Relaxed structures from a DFT study of P on Si's site next to P on Si's site in SiO2 (P3221)

They can include metastable forms and reference structures, such as a clean host or a free molecule. Learned potentials proposed many of the starting structures, and made any amorphous part.

A periodic cell (O96P2Si46, charge -2), relaxed in HSE06:
144
Lattice="-12.2981 4.2602 0 -2.4596 -12.7805 0 7.3788 4.2602 10.8321" pbc="T T T"
Si -3.65 -6.285 0.025
Si -6.083 -1.96 0.019
Si -6.083 -10.528 0.051
P -13.831 -6.262 0.092
Si -8.875 -6.333 0.133
Si -1.196 -1.926 0.129
O -7.162 -6.156 0.489
O -7.148 2.432 0.638
O -2.222 -5.935 0.696
O -9.59 -1.673 0.68
O -4.641 -1.714 0.7
O -12.027 2.581 0.73
O -4.653 -10.383 0.786
O -12.055 -2.484 1.087
O -9.593 1.652 1.104
O -4.705 1.727 1.119
O -4.689 -6.743 1.152
O -12.736 -6.259 1.166
O -7.113 -2.415 1.163
O -2.19 -2.351 1.327
Si -10.976 -6.508 1.581
O -9.234 -6.593 1.746
Si -6.22 -6.543 1.691
Si -1.187 -6.516 1.784
Si -8.576 -2.224 1.807
Si -10.985 2.009 1.821
Si -6.134 1.977 1.795
P -3.718 -11.051 1.943
Si -3.696 -2.25 1.891
O -11.345 -7.925 2.406
O -6.595 -7.929 2.446
O -1.76 -7.878 2.399
O -4.188 -3.69 2.407
O -9.062 -3.616 2.407
O 0.75 -3.622 2.447
O -6.619 0.597 2.476
O -11.118 -5.265 2.722
O -2.473 1.038 2.775
O -3.548 -9.725 2.873
O -6.123 -5.409 2.868
O -6.055 3.098 2.938
O -1.043 -5.451 2.987
O 1.496 -1.15 2.967
O -8.506 -1.13 2.997
O -3.747 -1.226 3.137
Si -2.629 -8.588 3.549
Si -10.049 -4.346 3.458
Si -5.143 -4.346 3.543
Si -9.847 4.291 3.534
Si -7.497 -8.608 3.577
Si -0.121 -4.3 3.616
Si -7.539 -0.024 3.645
Si -2.904 -0.058 3.857
O -6.022 -3.184 4.232
O 1.482 1.128 4.215
O -3.566 -7.508 4.303
O -10.848 -3.165 4.25
O -1.086 -3.209 4.287
O -8.442 1.119 4.325
O -8.342 -7.585 4.47
O -9.138 -5.065 4.588
O -1.643 -0.69 4.643
O -4.033 3.386 4.57
O -1.649 -9.181 4.682
O -4.195 -5.002 4.675
O 0.867 -4.909 4.732
O -6.603 -0.69 4.773
O -8.996 3.65 4.76
O -3.833 0.745 4.892
Si -8.539 -6.302 5.398
Si -3.674 -6.338 5.406
Si 1.341 -6.307 5.388
Si -6.078 -2.077 5.399
Si -1.152 -2.035 5.387
Si 1.36 2.249 5.352
Si -8.53 2.282 5.441
Si -3.646 2.202 5.564
O 0.302 -1.79 6.019
O -2.121 2.444 6.024
O -2.242 -6.033 6.089
O -7.127 -5.885 6.068
O -4.634 -1.862 6.058
O -9.555 -1.774 6.138
O -7.074 2.548 6.079
O 2.78 2.545 6.056
O 0.256 -6.772 6.484
O -7.094 -2.571 6.546
O -2.162 -2.493 6.547
O 0.347 1.756 6.51
O -4.718 -6.767 6.566
O 2.749 -2.458 6.603
O -7.071 6.069 6.609
O -4.591 2.169 6.86
Si -1.157 -6.496 7.199
Si -6.14 -6.395 7.24
Si -3.593 -2.227 7.241
Si 1.278 -2.217 7.232
Si -1.097 1.979 7.185
Si 3.768 2.05 7.228
Si -8.499 -2.26 7.257
Si -6.124 2.175 7.32
O -1.642 -7.885 7.854
O 3.277 -7.884 7.932
O -1.591 0.627 7.859
O -6.57 0.743 7.875
O 3.248 0.681 7.885
O -4.288 5.056 7.928
O -4.062 -3.585 7.954
O 0.752 -3.539 7.968
O -3.5 -1.005 8.257
O 1.331 -1.019 8.296
O -1.03 3.125 8.321
O -1.003 -5.401 8.357
O 3.98 -5.391 8.39
O -5.996 -5.253 8.357
O 3.84 3.163 8.396
O -6.21 3.292 8.478
Si 2.299 0.029 9.017
Si -0.129 4.269 8.992
Si 2.311 -8.491 9.066
Si -5.045 -4.158 9.095
Si -0.172 -4.229 9.119
Si -7.38 0.004 9.057
Si -2.504 -0.014 9.052
Si -5.158 4.352 9.089
O -1.102 5.385 9.616
O 1.374 -7.353 9.687
O -5.983 -3.028 9.726
O -3.442 1.157 9.67
O 1.415 1.177 9.71
O -1.214 -3.273 9.817
O 3.93 -3.21 9.781
O -6.065 5.434 9.855
O 3.226 -0.686 10.116
O -6.263 -0.595 10.061
O -1.492 -0.604 10.127
O -4.157 3.639 10.128
O -4.214 -4.936 10.222
O 0.843 -4.885 10.208
O 0.796 3.669 10.17
O 5.664 3.679 10.261
O -3.246 -2.181 10.808
Si -3.623 2.271 10.801
Si -1.209 6.47 10.807

A periodic cell (O96P2Si46, charge -1, net moment 1 μB), relaxed in HSE06:
144
Lattice="-12.2981 4.2602 0 -2.4596 -12.7805 0 7.3788 4.2602 10.8321" pbc="T T T"
P -13.468 -6.696 0.041
Si -8.559 -6.267 0.011
Si -6.003 -10.486 0.075
O -9.588 -1.811 0.619
O -7.014 2.511 0.605
O -13.561 -8.047 0.704
O -12.115 -6.035 0.694
O -7.119 -6.012 0.686
O -2.188 -5.996 0.677
O -4.652 -1.753 0.658
O -12.032 2.248 0.656
O -4.583 -10.156 0.773
O -4.647 -6.757 1.142
O -9.602 -6.733 1.138
O -12.037 -2.59 1.12
O -2.211 -2.558 1.134
O -7.113 -2.499 1.133
O -9.486 1.89 1.121
O -4.58 1.786 1.201
P -3.468 -10.618 1.85
Si -11.059 -6.521 1.808
Si -6.085 -6.515 1.815
Si -1.168 -6.546 1.796
Si -8.567 -2.261 1.779
Si -3.628 -2.241 1.802
Si -10.94 2.001 1.796
Si -6.055 2.019 1.801
O -6.596 0.64 2.432
O -1.732 0.831 2.411
O -6.606 -7.886 2.475
O -1.762 -7.87 2.491
O -9.055 -3.635 2.454
O -4.161 -3.589 2.493
O -11.303 0.57 2.476
O -11.419 -7.901 2.552
O -10.951 -5.37 2.947
O -0.978 -5.403 2.924
O -8.48 -1.118 2.912
O -3.481 -1.078 2.906
O -5.989 -5.401 2.978
O 1.387 -1.179 2.995
O -6.012 3.133 2.968
O -3.783 -9.55 3.054
Si -7.532 -8.521 3.631
Si -2.697 -8.485 3.647
Si -9.996 -4.262 3.602
Si -0.035 -4.269 3.568
Si -5.089 -4.242 3.632
Si -7.544 0.009 3.576
Si -2.571 0.073 3.564
Si -9.985 4.245 3.612
O -0.969 -3.081 4.129
O -8.485 1.14 4.223
O -8.453 -7.388 4.302
O -3.565 -7.323 4.331
O -10.899 -3.11 4.273
O -6.058 -3.125 4.259
O -3.547 1.11 4.301
O 1.379 1.134 4.255
O -1.55 -0.572 4.634
O -6.621 -0.623 4.736
O -1.74 -9.167 4.752
O -9.054 -4.889 4.752
O 0.799 -4.884 4.808
O -4.147 -4.835 4.798
O -9.089 3.621 4.811
O -4.146 3.621 4.783
Si -1.077 -1.967 5.289
Si 1.317 -6.266 5.445
Si -8.542 -6.249 5.437
Si -6.101 -1.99 5.407
Si -8.544 2.234 5.409
Si -3.622 2.248 5.435
Si 1.288 2.257 5.403
Si -3.628 -6.197 5.476
O -4.63 -1.75 6.008
O 0.339 -1.761 6.025
O -7.076 2.448 6.027
O -7.101 -5.993 6.108
O -2.167 -5.965 6.109
O -9.548 -1.764 6.126
O -2.169 2.51 6.075
O 2.73 2.538 6.07
O -2.138 -2.466 6.384
O 0.285 -6.778 6.574
O -4.634 -6.705 6.626
O -7.088 -2.482 6.573
O 2.768 -2.546 6.576
O -4.621 1.737 6.586
O 0.295 1.761 6.573
O -7.107 6.064 6.588
Si -3.566 -2.286 7.097
Si -1.152 -6.509 7.238
Si 1.315 -2.268 7.205
Si -6.092 1.95 7.211
Si -1.155 2.003 7.221
Si 3.74 2.054 7.235
Si -6.087 -6.458 7.275
Si -8.516 -2.245 7.276
O -3.99 -3.74 7.652
O -1.69 -7.895 7.853
O -9.017 -3.649 7.895
O 0.773 -3.627 7.874
O -6.606 0.589 7.862
O -1.656 0.617 7.851
O 3.236 0.67 7.88
O -4.133 4.94 7.926
O -3.444 -1.211 8.288
O 1.388 -1.13 8.345
O -6.016 3.119 8.318
O -1.031 -5.429 8.426
O 3.867 -5.418 8.445
O -5.976 -5.305 8.398
O -1.086 3.12 8.381
O 3.82 3.18 8.39
Si -4.911 -4.196 8.911
Si -2.598 -0.044 8.983
Si 2.316 -0.003 9.02
Si -5.095 4.232 9.012
Si -0.151 4.26 9.021
Si 2.359 -8.523 9.065
Si -0.113 -4.269 9.058
Si -7.434 -0.057 9.122
O -5.602 -2.811 9.362
O -3.552 1.081 9.623
O -6.081 5.328 9.649
O -1.062 -3.147 9.708
O 3.87 -3.139 9.675
O 1.37 1.12 9.68
O -1.073 5.392 9.683
O 1.496 -7.364 9.773
O -3.947 -4.844 10.028
O 0.843 -4.875 10.207
O -1.661 -0.637 10.154
O 3.24 -0.644 10.17
O -4.182 3.564 10.16
O 0.795 3.63 10.163
O 5.736 3.565 10.187
O -6.492 -0.615 10.253
Si 3.764 -2.027 10.82
Si -3.659 2.181 10.796
Si 6.204 2.167 10.827
Si 1.289 2.251 10.823
Si -1.096 6.578 10.782

A periodic cell (O96P2Si46), relaxed in HSE06:
144
Lattice="-12.2981 4.2602 0 -2.4596 -12.7805 0 7.3788 4.2602 10.8321" pbc="T T T"
Si -8.554 -6.274 0.007
Si -3.627 -6.299 0.022
Si -1.162 -2.059 0.004
Si -6.079 -2.009 0.001
Si -6.012 -10.461 0.071
O -14.132 -7.6 0.391
O -12.113 -6.056 0.604
O -9.595 -1.824 0.647
O -12.003 2.376 0.641
O -7.037 2.54 0.634
O -7.137 -6.034 0.723
O -2.197 -5.979 0.682
O -4.633 -1.754 0.655
O -4.6 -10.112 0.777
O -9.635 -6.764 1.1
O -12.071 -2.599 1.109
O -7.104 -2.5 1.142
O -9.497 1.852 1.125
O -4.661 -6.75 1.169
O -2.173 -2.526 1.166
O -4.598 1.803 1.187
Si -11.068 -6.532 1.778
Si -1.192 -6.545 1.809
Si -8.555 -2.277 1.793
Si -3.609 -2.222 1.809
Si -10.956 1.98 1.787
Si -6.063 2.022 1.812
P -3.515 -10.518 1.911
Si -6.096 -6.517 1.854
O -11.368 0.552 2.42
O -6.6 0.636 2.434
O -1.741 0.893 2.423
O -11.545 -7.9 2.458
O -6.607 -7.882 2.531
O -1.807 -7.889 2.453
O -9.055 -3.656 2.454
O -4.137 -3.578 2.491
O -10.989 -5.367 2.886
O -8.462 -1.145 2.937
O -3.479 -1.048 2.904
O -5.98 -5.386 2.995
O -1.009 -5.425 2.952
O 1.381 -1.182 2.973
O -6.017 3.125 2.988
O -3.913 -9.477 3.113
Si -2.736 -8.469 3.644
Si -10.03 -4.268 3.579
Si -0.064 -4.271 3.557
Si -5.072 -4.223 3.63
Si -7.529 -0.007 3.588
Si -2.572 0.107 3.56
Si -9.989 4.222 3.624
Si -7.551 -8.528 3.666
O -0.98 -3.067 4.104
O -10.955 -3.118 4.223
O -6.048 -3.102 4.24
O -8.486 1.11 4.239
O -8.503 -7.4 4.308
O -3.534 -7.262 4.323
O -3.557 1.119 4.322
O 1.385 1.094 4.295
O -1.528 -0.542 4.607
O -1.764 -9.191 4.709
O -9.123 -4.909 4.746
O 0.801 -4.874 4.778
O -4.14 -4.792 4.817
O -6.596 -0.612 4.76
O -9.02 3.6 4.763
O -4.2 3.617 4.847
Si -1.051 -1.937 5.25
Si -8.58 -6.255 5.439
Si 1.294 -6.273 5.398
Si -6.084 -1.994 5.408
Si -8.525 2.211 5.415
Si 1.277 2.259 5.402
Si -3.618 -6.16 5.481
Si -3.63 2.246 5.465
O -9.546 -1.806 6.044
O -4.622 -1.788 6.045
O 0.379 -1.749 5.962
O 2.724 2.555 6.05
O -7.128 -5.993 6.086
O -2.165 -5.939 6.132
O -7.067 2.36 6.079
O -2.176 2.526 6.092
O -2.087 -2.422 6.371
O 0.287 -6.765 6.555
O -4.643 -6.697 6.603
O -7.083 -2.498 6.566
O 2.777 -2.523 6.592
O -4.6 1.698 6.634
O 0.293 1.786 6.586
O -7.123 6.071 6.613
Si -3.505 -2.29 7.093
Si -1.143 -6.505 7.241
Si -6.098 -6.449 7.24
Si -8.541 -2.286 7.206
Si 1.304 -2.254 7.181
Si -1.156 2.028 7.234
Si 3.712 2.069 7.233
Si -6.06 1.931 7.264
O -3.842 -3.781 7.643
O -1.672 -7.899 7.849
O 0.761 -3.617 7.844
O -9.038 -3.659 7.875
O -1.647 0.641 7.871
O 3.205 0.68 7.867
O -4.133 4.973 7.94
O -6.516 0.571 8.013
O -5.957 -5.254 8.328
O -3.406 -1.22 8.295
O 1.345 -1.117 8.323
O -6.003 3.128 8.335
O -1.02 -5.436 8.439
O 3.825 -5.415 8.355
O -1.091 3.143 8.395
O 3.774 3.201 8.384
Si -4.828 -4.229 8.835
Si -0.108 -4.258 9.044
Si -2.575 -0.039 8.994
Si 2.296 -0.011 9.002
Si -5.077 4.243 9.029
Si -0.133 4.27 9.023
Si 2.328 -8.514 9.054
Si -7.504 -0.112 9.088
O -5.451 -2.768 9.228
O -1.061 -3.134 9.688
O -3.567 1.047 9.655
O 1.376 1.103 9.705
O -6.052 5.324 9.697
O -1.044 5.428 9.667
O 1.499 -7.332 9.762
O 3.905 -3.252 9.803
O -4.038 -4.833 10.096
O 3.239 -0.715 10.103
O 0.852 -4.843 10.199
O -6.647 -0.908 10.243
O -1.649 -0.63 10.175
O -4.15 3.558 10.155
O 0.8 3.629 10.17
O 5.703 3.56 10.163
P -5.976 -2.273 10.612
Si -3.657 2.174 10.81
Si -1.104 6.571 10.801

A periodic cell (O96P2Si46, charge +2), relaxed in HSE06:
144
Lattice="-12.2981 4.2602 0 -2.4596 -12.7805 0 7.3788 4.2602 10.8321" pbc="T T T"
P -13.454 -6.337 0
Si -3.589 -6.275 0.037
Si -10.969 -1.965 0.025
Si -6.064 -2.003 0.002
Si -1.176 -1.989 0.007
Si -8.519 2.204 0.02
O -4.622 -10.322 0.615
O -12.099 -6.114 0.628
O -4.614 -1.724 0.643
O -12.009 2.54 0.636
O -7.104 -6.055 0.682
O -2.141 -5.995 0.673
O -9.515 -1.725 0.661
O -7.105 2.534 0.674
O -2.166 -11.086 1.015
O -9.613 -6.767 1.079
O -9.581 1.787 1.13
O -4.616 -6.745 1.181
O -11.98 -2.473 1.175
O -7.064 -2.502 1.165
O -2.162 -2.481 1.175
O -4.637 1.784 1.161
Si -3.65 -10.803 1.785
Si -10.989 -6.545 1.839
Si -6.072 -6.525 1.828
Si -1.132 -6.493 1.827
Si -8.513 -2.252 1.813
Si -3.624 -2.24 1.803
Si -11.032 2.011 1.807
Si -6.078 2.025 1.834
O -1.643 -7.896 2.438
O -9.058 -3.633 2.441
O -4.153 -3.624 2.426
O 0.746 -3.625 2.442
O -1.612 0.59 2.449
O -11.539 -7.907 2.452
O -6.558 -7.914 2.478
O -6.601 0.648 2.471
O -3.447 -9.679 2.893
O -10.958 -5.36 2.903
O -6.008 -5.401 2.98
O -1.084 -5.404 3.007
O -8.435 -1.15 2.986
O -3.541 -1.125 2.968
O 1.37 -1.14 2.969
O -6.006 3.153 2.98
Si -7.51 -8.508 3.635
Si -2.568 -8.52 3.601
Si -5.06 -4.257 3.594
Si -10.007 -4.234 3.593
Si -0.155 -4.249 3.63
Si -7.517 -0.001 3.633
Si -2.591 -0.003 3.61
Si -9.991 4.238 3.643
O -10.947 -3.102 4.235
O -3.501 1.181 4.205
O -3.538 -7.412 4.255
O -8.421 -7.343 4.269
O -5.987 -3.127 4.268
O -1.102 -3.122 4.281
O -8.464 1.124 4.282
O 1.377 1.132 4.26
O -4.1 -4.878 4.736
O -1.654 -9.151 4.761
O -9.104 -4.881 4.761
O 0.803 -4.855 4.774
O -6.578 -0.624 4.795
O -1.7 -0.625 4.8
O -9.034 3.624 4.777
O -4.146 3.646 4.813
Si -3.586 -6.256 5.38
Si -8.55 -6.233 5.428
Si 1.302 -6.248 5.403
Si -6.088 -2.018 5.422
Si -1.16 -2.003 5.433
Si -8.528 2.243 5.439
Si -3.599 2.255 5.406
Si 1.315 2.253 5.423
O -2.147 -6.024 6.05
O -9.531 -1.77 6.04
O -2.147 2.506 6.048
O 2.776 2.487 6.049
O -7.108 -5.931 6.117
O -4.648 -1.8 6.126
O 0.291 -1.758 6.071
O -7.072 2.46 6.091
O -4.611 -6.678 6.57
O 0.313 -6.743 6.577
O -7.081 -2.534 6.587
O -2.17 -2.503 6.613
O 2.761 -2.493 6.602
O -4.597 1.707 6.553
O 0.309 1.769 6.584
O -7.071 6.018 6.588
Si -6.062 -6.475 7.193
Si -1.144 -6.518 7.215
Si -8.55 -2.287 7.198
Si 1.298 -2.257 7.229
Si -6.029 2 7.224
Si -1.149 2.013 7.213
Si 3.762 1.984 7.222
Si -3.593 -2.181 7.251
O 3.239 0.6 7.85
O -1.664 -7.899 7.856
O 3.23 -7.908 7.872
O 0.784 -3.647 7.857
O -6.524 0.628 7.939
O -1.681 0.636 7.861
O -4.128 -3.584 8.019
O -4.085 5.001 7.956
O -5.92 3.15 8.344
O -1.102 -5.396 8.378
O 3.863 -5.426 8.368
O -5.919 -5.267 8.385
O -3.548 -1.111 8.436
O 1.354 -1.146 8.393
O -1.095 3.138 8.369
O 3.823 3.098 8.387
Si 2.282 -8.533 9.024
P -4.995 -4.273 9.047
Si -0.149 -4.262 9.014
Si -7.514 -0.033 8.999
Si 2.32 -0.021 9.02
Si -0.133 4.252 9.009
Si -2.582 0.044 9.05
Si -5.046 4.293 9.054
O -1.064 5.425 9.646
O 1.344 -7.392 9.664
O -5.946 -3.214 9.733
O -1.09 -3.119 9.656
O 1.412 1.121 9.695
O -3.528 1.164 9.704
O -6.014 5.406 9.688
O 3.923 -3.24 9.81
O -4.149 -4.875 10.149
O -6.51 -0.827 10.113
O 3.281 -0.69 10.131
O 0.784 -4.882 10.175
O -1.65 -0.606 10.19
O 0.773 3.629 10.181
O -4.111 3.672 10.207
O 5.701 3.654 10.182
Si 1.276 -6.27 10.815
Si -1.149 -2 10.813

A periodic cell (O96P2Si46, charge +1, net moment 1 μB), relaxed in HSE06:
144
Lattice="-12.2981 4.2602 0 -2.4596 -12.7805 0 7.3788 4.2602 10.8321" pbc="T T T"
Si -6.028 -10.496 0.041
O -2.237 -11.419 0.633
O -9.563 -1.806 0.648
O -4.604 -1.771 0.625
O -11.969 2.442 0.618
O -7.036 2.504 0.636
O -12.224 -6.085 0.687
O -7.166 -6.026 0.737
O -2.19 -6.002 0.672
O -4.573 -10.186 0.759
O -9.694 -6.752 1.027
O -4.669 -6.765 1.121
O -12.043 -2.564 1.125
O -7.076 -2.5 1.146
O -2.134 -2.54 1.132
O -9.498 1.787 1.155
O -4.574 1.793 1.191
Si -11.073 -6.539 1.798
Si -6.089 -6.507 1.833
Si -1.177 -6.541 1.803
Si -8.53 -2.275 1.794
Si -3.57 -2.222 1.774
Si -10.967 1.969 1.788
Si -6.05 2.009 1.814
P -3.549 -10.575 1.869
O -1.763 -7.921 2.424
O -9.044 -3.656 2.443
O -11.461 0.571 2.416
O -6.568 0.625 2.448
O -1.554 0.832 2.436
O -11.545 -7.914 2.457
O -6.577 -7.882 2.51
O -4.094 -3.549 2.508
O -3.417 -1.005 2.826
O -10.975 -5.369 2.889
O -8.445 -1.147 2.944
O -5.94 -5.373 2.965
O -1.046 -5.444 2.973
O 1.372 -1.177 2.96
O -5.996 3.13 2.969
O -3.806 -9.528 3.056
Si -7.535 -8.516 3.641
Si -2.672 -8.465 3.638
Si -10.01 -4.263 3.578
Si -0.11 -4.281 3.581
Si -5.044 -4.214 3.623
Si -7.517 -0.006 3.594
Si -2.513 0.087 3.563
Si -9.998 4.216 3.627
O -10.939 -3.119 4.223
O -6.027 -3.105 4.245
O -1.039 -3.11 4.181
O -8.469 1.124 4.231
O -3.46 1.185 4.235
O -8.49 -7.387 4.27
O -3.52 -7.286 4.292
O 1.368 1.106 4.259
O -1.541 -0.581 4.65
O -1.739 -9.192 4.719
O -9.106 -4.906 4.744
O 0.802 -4.88 4.769
O -4.118 -4.804 4.806
O -6.591 -0.61 4.771
O -9.044 3.608 4.773
O -4.169 3.64 4.818
Si -1.08 -1.976 5.323
Si -8.565 -6.26 5.422
Si 1.304 -6.272 5.397
Si -6.076 -1.994 5.408
Si -8.519 2.223 5.409
Si 1.285 2.242 5.405
Si -3.596 2.269 5.425
Si -3.601 -6.177 5.46
O -9.537 -1.79 6.046
O -4.613 -1.775 6.043
O 0.366 -1.778 5.995
O -7.055 2.421 6.049
O 2.735 2.526 6.04
O -7.11 -6.01 6.069
O -2.153 -5.955 6.12
O -2.155 2.55 6.076
O -2.11 -2.419 6.475
O 0.299 -6.773 6.554
O -4.624 -6.709 6.582
O -7.067 -2.496 6.577
O 2.795 -2.528 6.59
O -4.592 1.686 6.553
O 0.291 1.758 6.574
O -7.107 6.048 6.59
Si -6.085 -6.492 7.214
Si -1.134 -6.518 7.237
Si -8.533 -2.285 7.199
Si -3.553 -2.265 7.151
Si 1.325 -2.27 7.195
Si -6.039 1.95 7.205
Si -1.156 2.016 7.225
Si 3.732 2.039 7.217
O -1.673 -7.907 7.846
O -3.971 -3.708 7.76
O -1.701 0.629 7.826
O -9.033 -3.661 7.858
O 0.799 -3.643 7.851
O -6.536 0.579 7.91
O 3.217 0.655 7.852
O -4.104 4.909 7.883
O 1.368 -1.14 8.343
O -5.958 3.094 8.332
O -1.007 -5.446 8.436
O 3.843 -5.433 8.376
O -5.977 -5.337 8.351
O -3.506 -1.195 8.358
O -1.071 3.111 8.402
O 3.799 3.169 8.372
Si -4.914 -4.285 8.921
Si 2.342 -8.537 9.029
Si -0.09 -4.271 9.038
Si -7.517 -0.046 9.011
Si -2.598 -0.022 8.991
Si 2.303 -0.006 9
Si -5.04 4.229 9.007
Si -0.127 4.255 9.024
O -5.738 -2.965 9.464
O 1.502 -7.362 9.746
O 3.896 -3.196 9.734
O -1.038 -3.147 9.685
O -3.56 1.076 9.67
O 1.373 1.114 9.68
O -5.997 5.341 9.656
O -1.051 5.407 9.666
O 3.253 -0.667 10.123
O -1.636 -0.627 10.133
O 5.737 3.574 10.149
O -4.089 -4.873 10.162
O 0.878 -4.861 10.196
O -6.587 -0.767 10.19
O -4.123 3.586 10.164
O 0.814 3.635 10.176
P -6.106 -2.137 10.7
Si -1.181 -2.007 10.813
Si 3.755 -2.015 10.831
Si -3.629 2.205 10.822
Si 1.315 2.248 10.824
Si 6.254 2.203 10.806
Si -1.112 6.521 10.826

A periodic cell (O96P2Si46, charge -1, net moment 1 μB), relaxed in HSE06:
144
Lattice="-12.2981 4.2602 0 -2.4596 -12.7805 0 7.3788 4.2602 10.8321" pbc="T T T"
Si -3.68 -6.285 0.022
Si -1.13 -2.015 0.006
Si -6.113 -10.502 0.068
P -13.837 -6.507 0.124
O -10.636 -6.401 0.109
Si -8.854 -6.328 0.17
O -7.143 -6.161 0.501
O -2.218 -5.998 0.643
O -4.616 -1.737 0.626
O -9.566 -1.73 0.685
O -11.988 2.521 0.668
O -7.086 2.471 0.659
O -4.683 -10.187 0.799
O -12.054 -2.503 1.091
O -2.154 -2.504 1.148
O -9.534 1.691 1.128
O -4.682 -6.747 1.181
O -12.846 -6.446 1.237
O -7.085 -2.437 1.166
O -4.647 1.723 1.199
Si -10.844 -6.585 1.711
Si -6.207 -6.505 1.727
P -3.555 -10.662 1.791
O -9.145 -6.672 1.795
Si -1.191 -6.52 1.768
Si -8.549 -2.262 1.816
Si -3.609 -2.234 1.778
Si -10.957 2.003 1.804
Si -6.102 1.998 1.843
O -1.763 -7.88 2.417
O -9.063 -3.641 2.435
O -4.143 -3.586 2.449
O -11.508 0.632 2.439
O -1.649 0.767 2.408
O -11.279 -7.969 2.512
O -6.58 -7.858 2.541
O -6.629 0.623 2.491
O -11.088 -5.324 2.777
O -6.086 -5.321 2.849
O -1.071 -5.415 2.938
O -3.486 -1.065 2.883
O 1.478 -1.126 2.936
O -3.672 -9.627 3
O -8.475 -1.164 2.998
O -5.999 3.111 2.992
Si -10.068 -4.325 3.501
Si -5.121 -4.257 3.548
Si -7.539 -8.514 3.643
Si -2.629 -8.509 3.612
Si -0.14 -4.275 3.583
Si -7.556 -0.02 3.643
Si -2.566 0.048 3.574
Si -9.846 4.252 3.596
O -10.936 -3.149 4.218
O -6.019 -3.111 4.239
O -1.09 -3.141 4.214
O 1.486 1.118 4.237
O -3.54 -7.404 4.323
O -8.514 1.092 4.298
O -3.513 1.125 4.273
O -8.48 -7.499 4.445
O -1.668 -9.186 4.699
O -9.166 -4.977 4.679
O -4.177 -4.904 4.69
O 0.795 -4.899 4.736
O -1.586 -0.616 4.66
O -6.61 -0.627 4.801
O -9.041 3.582 4.839
O -4.126 3.6 4.776
Si -8.578 -6.256 5.441
Si 1.294 -6.295 5.371
Si -3.64 -6.229 5.42
Si -6.089 -2.02 5.418
Si -1.147 -2.007 5.357
Si -3.616 2.241 5.438
Si 1.339 2.239 5.377
Si -8.578 2.186 5.482
O 0.295 -1.801 6.022
O -2.195 -5.958 6.081
O -7.128 -5.916 6.076
O -9.564 -1.787 6.058
O -4.647 -1.777 6.077
O -2.166 2.487 6.084
O 2.754 2.541 6.084
O -7.129 2.338 6.161
O 0.266 -6.752 6.527
O -2.183 -2.475 6.489
O 0.305 1.753 6.513
O -4.661 -6.678 6.579
O 2.697 -2.576 6.625
O -7.104 -2.534 6.562
O -4.628 1.707 6.577
O -7.084 6.111 6.669
Si -1.166 -6.488 7.212
Si -6.112 -6.417 7.225
Si -8.55 -2.272 7.209
Si 1.242 -2.256 7.247
Si -3.595 -2.224 7.22
Si -1.127 1.982 7.214
Si -6.054 1.933 7.286
Si 3.74 2.056 7.264
O -1.677 -7.892 7.818
O 3.227 -7.899 7.878
O -4.077 -3.613 7.885
O -1.614 0.615 7.87
O 3.242 0.672 7.902
O -4.149 4.971 7.867
O 0.665 -3.557 7.982
O -6.486 0.581 8.062
O -3.478 -1.078 8.318
O 1.336 -1.056 8.303
O -1.063 -5.43 8.412
O 3.855 -5.412 8.367
O -6.01 -5.293 8.38
O -5.966 3.133 8.357
O -1.042 3.115 8.361
O 3.78 3.177 8.43
Si -5.011 -4.21 9.049
Si 2.278 0.016 9.021
Si -5.039 4.269 9.011
Si -0.125 4.268 8.995
Si 2.319 -8.512 9.058
Si -0.246 -4.233 9.14
Si -7.522 -0.067 9.114
Si -2.503 -0.035 9.072
O -1.062 5.404 9.639
O 3.832 -3.194 9.742
O -5.923 -3.013 9.661
O -3.469 1.121 9.676
O 1.368 1.16 9.685
O -5.982 5.375 9.7
O 1.457 -7.357 9.763
O -1.274 -3.265 9.847
O 3.204 -0.67 10.144
O -4.089 3.626 10.139
O -4.169 -4.92 10.208
O 0.768 -4.887 10.231
O -1.494 -0.606 10.163
O 5.739 3.62 10.177
O 0.813 3.668 10.163
O -6.705 -0.788 10.341
Si -3.604 2.241 10.813
Si 1.298 2.285 10.829
Si -1.15 6.493 10.824
